We ran r²SCAN on Ca2Ru2O7 in Fd-3m, no. 227 and found that its electron occupation of the 4d subshell per ruthenium atom is 5.5, its barycentre of the filled part of the Ru 4d band referenced to the valence band edge Ev is -4.74 eV, its electron occupation of the 2p subshell per oxygen atom is 5.0 and its barycentre of the filled part of the O 2p band referenced to the valence band edge Ev is -3.28 eV. We ran r²SCAN on Ca3Mg2Au2P4 in P-3m1, no. 164 and found that its distance between the nearest gold and phosphorus atoms is 2.46 Å, its distance between the nearest magnesium and phosphorus atoms is 2.57 Å, its distance between the nearest calcium and phosphorus atoms is 3.03 Å and its distance between the nearest calcium and gold atoms is 3.15 Å. We ran r2SCAN shifted to the HSE06 gap on LuAgS2 in I4_1/amd, no. 141 and found that its refractive index in the long-wavelength limit is 2.59, its ion-clamped dielectric constant is 6.71, its 589 nm refractive index is 2.76, its zero-frequency electronic birefringence Δn(0) is 0.144, its double refraction for 589 nm light is 0.184 and its threshold energy for direct absorption of 1 per micrometer is 3.52 eV. When 121Sb Mössbauer spectroscopy of La5Sb2As2 in Cmce, no. 64 is calculated with r2SCAN+rVV10, the Sb isomer shift relative to InSb is 1.15 mm/s, the Sb quadrupole coupling constant is 3.30 mm/s, the electric field gradient Vzz at Sb is -7.53 ×10²¹ V/m² and the ηQ(Sb) is 0.85. We ran r²SCAN on Sc5Rh6Al in Immm, no. 71 (remark: metallic, and in good metals electrons carry most of the heat) and found that its Pugh's ratio B/G is 2.26, its P-wave velocity VP is 5.78 km/s, its shear wave velocity is 3.05 km/s, its Debye-averaged speed of sound is 3.41 km/s, its Debye temperature TD is 403 K and its amorphous limit of the lattice thermal conductivity is 1.0 W/mK. When U3Co2Ge7 in Cmmm is calculated with r²SCAN, the magnetic moment is 0.00 μB per atom. We ran r²SCAN on Ba4PdBi in C2/c, no. 15 and found that its theoretical band gap is 0.00 eV. We ran r2SCAN+U on V3O7 in C2/c and found that its mean net atomic charge of V from Bader analysis is 2.30 e and its mean net atomic charge of O from Bader analysis is -0.98 e. When ZrTi2Co9 in R-3m, no. 166 is calculated with r²SCAN, the theoretical density is 7.89 g cm⁻³. When Ba3MnNb2O9 in P-3m1, no. 164 is calculated with r2SCAN+U shifted to the HSE06 gap, the n(E ⊥ c) at 589 nm is 2.20 and the real part of the refractive index for E ∥ c at 589 nm is 2.18. We ran r2SCAN+rVV10 on Ag2TaF8 in C2/m, no. 12 and found that its electric field gradient Vzz at Ag is 8.05 ×10²¹ V/m², its ηQ(Ag) is 0.87, its electric field gradient Vzz at Ta is 9.80 ×10²¹ V/m², its ηQ(Ta) is 0.24, its absolute value of eQV_zz/h at the tantalum nucleus is 751 MHz and its frequency of the uppermost Ta NQR line is 160 MHz. When Fe2PaVO8 in I-4m2, no. 119 is calculated with r2SCAN+U, the basal-plane hole effective mass is 1.1 mₑ and the c-axis hole effective mass is 4.2 mₑ.